First-principles data

compound, case, theory, remark, result
short-circuited TaN(111)/Hf₀.₅Zr₀.₅O₂(001)/TaN(111) capacitor with a polar Pca2_1 film and Ta-terminated electrodes, "8 cation planes thick, ordered alloy, rock-salt TaN strained to fit the film, abrupt single-domain model, polarization counted from cubic fluorite, with 1/2 O removed and 1/2 N added for each outermost cation at its top interface, at the bottom electrode", r²SCAN+rVV10, "this method missed its lab check; an electrode reconstructed; a band edge is near the Fermi level in r2SCAN+rVV10, so carriers may spill into the film; includes any change in the interface's bonding", effective charge-screening length l_eff -0.077 angstrom
one Zr atom on substrate-free monolayer 1H-MoSe₂ with one vacant Mo site, -, r²SCAN+rVV10, not checked against measurements; a trap on the path costs more to leave; leaving the opening costs more, trans-sheet penetration energy barrier measured from the as-landed position 0.07 eV
H₂O/Ru(0001) precovered with dmbd at a density of 1.3 nm⁻², "1.59 nm² cell, dmbd: 2,3-dimethylbutadiene", RPBE//rev-vdW-DF2, the same calculation in rev-vdW-DF2 missed its lab check on clean surfaces, "surface binding energy of the adsorbate, Eb (negative if bound) -0.15 eV"
"free-OH-terminated a-SiO₂, reconstructed, then dosed with HF at 5.5 nm⁻²", "recoil ejection of SiF2 from the surface, SiF₂ recoiling as a unit along the outward normal, bound to the surface by 2 Si–O bonds, its Si initially 2.10 Å below the uppermost atom, 1.45 nm² supercell at 0 K", r²SCAN+rVV10 on r²SCAN geometries, not checked against measurements; a learned potential made the glass, energy cost of removing a neutral SiF₂ group with both fragment and surface held rigid 10.74 eV
CuCl(110), "reaction Cu* + Cl* + CH3CN(g) → Cu vacancy + CuCl(CH3CN)(g) at a top Cu atom (originally bonded to 3 Cl), 1.60 nm² cell", rev-vdW-DF2//r²SCAN+rVV10, "not checked against measurements; the whole slab distorted, so it may not be the real surface", energy of the overall reaction per atom removed 0.58 eV
bixbyite Y₂O₃, "N_O–Hf_Y complex, charge 0, C1 symmetry, local vibrational mode: the only one", r²SCAN, "its lab check passed, but had no case like this", harmonic ¹⁴N → ¹⁵N isotope shift for the defect N atom -17.4 cm-1
dissociation of adsorbed MoI₄ into adsorbed MoI₃ and I on NH-precovered Mo(110) (10.7 NH per nm²), 1.12 nm² surface supercell, r²SCAN+rVV10//rev-vdW-DF2, "the same calculation in rev-vdW-DF2 missed its lab check on clean surfaces' barriers; the layer rearranges into a higher form than its reference, and a lower one may exist; the barrier may be far too high, as the path may not begin at the reactant's lowest pose", activation barrier relative to the adsorbed reactant 0.57 eV
transition state for B diffusion into Rh(100), "between the most stable absorbed states of B at depths ≤ 2.15 Å and 2.15–4.3 Å, at 1.7 atoms/nm²", rev-vdW-DF2, -, z(B) − z(top atoms of clean surface) -2.15 angstrom; nearest B–Rh separation 1.96 angstrom; net Bader charge of B 0.42 e
amorphous ternary oxide containing indium and gallium in a mole ratio of 1 to 1, "O atom (bonded to 3 In and 1 Ga; to 3 In without the defect; 2.34 Å from the defect) at an O vacancy holding one H (charge +1; as H on metal; the missing O was bonded to 2 In and 1 Ga; nearest metals Ga at 1.7 Å, In at 2.2 Å, In at 2.3 Å, In at 3.6 Å and In at 3.7 Å)", HSE06 on r²SCAN geometries, such values missed their lab check; a learned potential made the glass, oxygen-17 quadrupolar coupling C_Q 2.89 MHz
the reaction Ni(tmeda)Cl2* → Ni(tmeda)Cl* + Cl* on Ni/Si-terminated NiSi(111) precovered with 2.6 Si per nm², "1.54 nm² cell, tmeda: tetramethylethylenediamine", harmonic transition-state theory on RPBE//rev-vdW-DF2, "an adsorbed state may be short-lived; the surface itself rearranges; may be too fast, as any rise to the separated fragments isn't counted; may be bound too weakly, as this method favours another spin; further bonds break past the saddle", log10 k_fwd (s⁻¹) at 200 °C 8.5; log10 k_fwd (s⁻¹) at 300 °C 9.2; log10 k_fwd (s⁻¹) at 400 °C 9.6
gaseous CrCp(CO)(NO), name: carbonyl(cyclopentadienyl)(nitrosyl)chromium, G0W0@ωB97X-D3(BJ)//ωB97X-D3(BJ), not checked against measurements; spin-contaminated, "vertical ionization energy from occupied level 13 (counted from the HOMO, degenerate levels as one) 14.9 eV; vertical ionization energy from occupied level 14 (counted from the HOMO, degenerate levels as one) 15.2 eV; vertical ionization energy from occupied level 15 (counted from the HOMO, degenerate levels as one) 15.5 eV; vertical ionization energy from occupied level 16 (counted from the HOMO, degenerate levels as one) 16.0 eV; vertical ionization energy from occupied level 17 (counted from the HOMO, degenerate levels as one) 16.4 eV; vertical ionization energy from occupied level 18 (counted from the HOMO, degenerate levels as one) 17.9 eV"
SiGe (F-43m) with Be on 6.25% of the Ge sites (1.5×10²¹ cm⁻³), "ordered alloy, periodic array of neutral dopants, at the undoped r2SCAN lattice, no spin-orbit coupling", r²SCAN, the same calculation in HSE06 missed its lab check, optical effective mass of the undoped host at the same hole concentration in the rigid-band approximation 0.390 mₑ; unscreened plasma energy of the undoped host in the rigid-band approximation at the same hole concentration 3.22 eV
otherwise adsorbate-free GaN(112̄0) surface, "reaction N2H4(g) + C2H5* → N2H3* + C2H6(g) (exchange with a surface group; the molecule's H atom bonds to the surface group's C atom, and the rest of the molecule stays on the surface) at a surface Ga atom, with an H-terminated N neighbour, 1.14 nm² supercell", r²SCAN+rVV10, -, "zero-point energy correction to the activation energy from the adsorbed state -0.19 eV; zero-point energy correction to the transition-state energy relative to the separated reactants -0.17 eV; ZPE(adsorbed state before reaction) − ZPE(separated reactants) 0.02 eV; zero-point correction to ΔE_rxn, from the separated reactants to the separated products -0.03 eV"
oxygen vacancy in amorphous In–Sc–O (In:Sc = 5:1), "EF = EC, 10 sampled sites capable of trapping electrons", HISS, a learned potential made the glass; not checked against measurements, fraction of sites with stable charge state +2 60 %; fraction of sites with stable charge state 0 40 %
SiH₄(a) → SiH₃(a) + H(a) on Si-terminated Mo₃Si(110) predosed to a coverage of 6.7 I atoms/nm², 1.35 nm² surface supercell, RPBE//rev-vdW-DF2, not checked against measurements; an adsorbed state may be short-lived, ΔE_rxn (species adsorbed separately) 1.00 eV
zinc-blende GaP, "Si_Ga–Si_Ga complex, charge +1, C2v symmetry, local vibrational mode: the highest of 6, shared by the defect's Si and Si", HSE06 at r²SCAN's lattice, -, vibrational wavenumber in the harmonic approximation using a cell with 64 sites and a single k point 450 cm-1